DFT results

RPBE + transition-state theory with r²SCAN vibrations predicts that Cu vacancy in CuAl (C2/m) (cell with β = 125°) (remark: the same calculation in r2SCAN missed its lab check on diffusion in compounds) has a base-10 logarithm of the b-axis defect diffusivity in cm²/s at 300 °C of -11.4. r²SCAN + transition-state theory with r²SCAN vibrations gives the Zr adatom on CrB-structured ZrSi(010) with Si termination (without reconstruction, thermodynamically most stable termination) (remark: this method missed its lab check on pure metals' adatoms; uses lower magnetic states in which it wasn't relaxed) a log10 of the in-plane defect diffusivity perpendicular to [001] in cm²/s at 300 °C of -5.2, a log10 of the surface diffusion coefficient for mass transport times layer thickness, δD_s in cm³/s, at 100 °C across [001] for the stoichiometric crystal of -47.4, a log10 of the surface diffusion coefficient for mass transport times layer thickness, δD_s in cm³/s, at 300 °C across [001] for the stoichiometric crystal of -34.2 and a log10 of the surface diffusion coefficient for mass transport times layer thickness, δD_s in cm³/s, at 400 °C across [001] for the stoichiometric crystal of -30.5. r²SCAN + transition-state theory with r²SCAN vibrations predicts that substitutional Mo on the Al sublattice paired with a single Al vacancy in Al8Mo3 (C2/m, monoclinic) (β = 101°) (remark: this method missed its lab check on diffusion in compounds; a lower path may exist; uses lower magnetic states in which it wasn't relaxed; the path runs obliquely to this direction) has a base-10 logarithm of the c-axis defect diffusivity in cm²/s at 300 °C of -23.5. RPBE + transition-state theory with r²SCAN vibrations predicts that the Ti adatom on the mixed Si/Ti-terminated TiSi(001) surface (FeB structure) (without reconstruction, thermodynamically most stable termination) (remark: the same calculation in r2SCAN missed its lab check on pure metals' adatoms; its lowest form is Ti on Si's site plus Si adatom; a lower path may exist; uses lower magnetic states in which it wasn't relaxed; this ideal face wouldn't be stable in equilibrium) has a log10 of the in-plane defect diffusivity perpendicular to [010] in cm²/s at 300 °C of -21.4, a log10 of the surface diffusion coefficient for mass transport times layer thickness, δD_s in cm³/s, at 100 °C across [010] for the stoichiometric crystal of -58.9, a log10 of the surface diffusion coefficient for mass transport times layer thickness, δD_s in cm³/s, at 300 °C across [010] for the stoichiometric crystal of -41.4 and a log10 of the surface diffusion coefficient for mass transport times layer thickness, δD_s in cm³/s, at 400 °C across [010] for the stoichiometric crystal of -36.6. PBEsol + transition-state theory with r²SCAN vibrations gives a single Al vacancy at the mixed Al/Ru-terminated Ru2Al3(112) surface (Os2Al3 type) (without reconstruction, thermodynamically most stable termination) (remark: the same calculation in r2SCAN missed its lab check on pure metals' adatoms; this ideal face wouldn't be stable in equilibrium; uses lower magnetic states in which it wasn't relaxed) a decimal logarithm of the defect diffusivity in cm²/s for surface migration along [-110] at 300 °C of -9.8, a log10 of the mass-transfer surface diffusivity δ_s·D_s in cm^3/s along [-110] at 100 °C, stoichiometric composition of -38.8, a log10 of the mass-transfer surface diffusivity δ_s·D_s in cm^3/s along [-110] at 300 °C, stoichiometric composition of -28.8 and a log10 of the mass-transfer surface diffusivity δ_s·D_s in cm^3/s along [-110] at 400 °C, stoichiometric composition of -26.0. PBEsol + transition-state theory with r²SCAN vibrations gives a single Si vacancy on TiSi2(001) (C49 phase, Si/Ti termination) (non-reconstructed surface) (remark: the same calculation in r2SCAN missed its lab check on pure metals' adatoms; this ideal face wouldn't be stable in equilibrium) a decimal logarithm of the defect diffusivity in cm²/s for surface migration along [100] at 300 °C of -10.9, a log10 of the mass-transfer surface diffusivity δ_s·D_s in cm^3/s along [100] at 100 °C, stoichiometric composition of -37.2, a log10 of the mass-transfer surface diffusivity δ_s·D_s in cm^3/s along [100] at 300 °C, stoichiometric composition of -27.7 and a log10 of the mass-transfer surface diffusivity δ_s·D_s in cm^3/s along [100] at 400 °C, stoichiometric composition of -25.1. r²SCAN + transition-state theory with r²SCAN vibrations predicts that interstitial Al in Al3Ir (P63/mmc) (remark: this method missed its lab check on diffusion in compounds; may depend on the cell's size; may not be converged with the cell's size; uses lower magnetic states in which it wasn't relaxed; the crystal distorts easily, so it may depend on the cell; an unusually large prefactor, for which the harmonic approximation is untested) has a base-10 logarithm of the c-axis defect diffusivity in cm²/s at 300 °C of -12.7. RPBE + transition-state theory with r²SCAN vibrations gives La vacancy in Al2La (Fd-3m) (remark: the same calculation in r2SCAN missed its lab check on diffusion in compounds) a log10 D_d (D_d in cm²/s, diffusivity of the defect itself, T = 300 °C) of -7.7. PBEsol + transition-state theory with r²SCAN vibrations predicts that Al_i in AlRe2 (I4/mmm, tetragonal) (remark: the same calculation in r2SCAN missed its lab check on diffusion in compounds; a lower path may exist) has a log10 of the basal-plane defect diffusion coefficient in cm²/s at 300 °C of -4.6. RPBE + transition-state theory with r²SCAN vibrations predicts that V_Cu-V_Al divacancy in AlCu3 (Pmmn, orthorhombic) (a < b setting) (remark: the same calculation in r2SCAN missed its lab check on diffusion in compounds; its lowest form is 2 × Cu vacancy plus Cu on Al's site; a lower path may exist) has a base-10 logarithm of the b-axis defect diffusivity in cm²/s at 300 °C of -9.3. PBEsol + transition-state theory with r²SCAN vibrations predicts that V_Au-V_Al divacancy in AlAu (P2_1/m, monoclinic) (β = 92°) (remark: the same calculation in r2SCAN missed its lab check on diffusion in compounds; a lower path may exist) has a base-10 logarithm of the b-axis defect diffusivity in cm²/s at 300 °C of -5.3. r²SCAN + transition-state theory with r²SCAN vibrations predicts that Cu divacancy in Cu (copper) (Fm-3m, cubic) (remark: this method missed its lab check on diffusion in compounds, but not in pure metals) has a log10 D_d (D_d in cm²/s, diffusivity of the defect itself, T = 300 °C) of -7.3. r²SCAN + transition-state theory with r²SCAN vibrations predicts that the Al vacancy on Al-terminated L12 Al3Sc(110) (ideal cut, lowest-energy termination) (remark: this method missed its lab check on pure metals' adatoms) has a decimal logarithm of the defect diffusivity in cm²/s for surface migration along [001] at 300 °C of -8.7, a log10 of the mass-transfer surface diffusivity δ_s·D_s in cm^3/s along [001] at 100 °C, stoichiometric composition of -26.0, a log10 of the mass-transfer surface diffusivity δ_s·D_s in cm^3/s along [001] at 300 °C, stoichiometric composition of -20.2 and a log10 of the mass-transfer surface diffusivity δ_s·D_s in cm^3/s along [001] at 400 °C, stoichiometric composition of -18.6. PBEsol + transition-state theory with r²SCAN vibrations predicts that Si vacancy in Ni2Si (Pnma) (remark: the same calculation in r2SCAN missed its lab check on diffusion in compounds) has a base-10 logarithm of the b-axis defect diffusivity in cm²/s at 300 °C of -18.8. PBEsol + transition-state theory with r²SCAN vibrations gives the Al adatom on the CrB-type HfAl(001) surface with mixed Al/Hf termination (non-reconstructed surface) (remark: the same calculation in r2SCAN missed its lab check on pure metals' adatoms; this ideal face wouldn't be stable in equilibrium) a log10 of the in-plane defect diffusivity perpendicular to [100] in cm²/s at 300 °C of -14.9. PBEsol + transition-state theory with r²SCAN vibrations predicts that Si_i in Rh2Si (Pnma, orthorhombic) (remark: the same calculation in r2SCAN missed its lab check on diffusion in compounds) has a base-10 logarithm of the a-axis defect diffusivity in cm²/s at 300 °C of -8.4.